First-principles data

[r2SCAN+rVV10] Na₆Ag₄Mg₅Si₅O₂₀ (Pc, no. 7): rigidity modulus = 32 GPa, Young's modulus of elasticity = 86 GPa